{"compound": "Ra2PoSe2", "space_group": "No. 139", "method": "r²SCAN+rVV10 shifted to the HSE06 gap", "theoretical absorption edge offset above E_g [eV]": 0.73, "lowest photon energy with direct absorption coefficient α_dir ≥ 10 μm⁻¹ [eV]": 2.83, "α_direct at λ = 589 nm [per μm]": 0.00, "ideal PCE at 0.5 μm absorber thickness (direct transitions only) [%]": 8.6}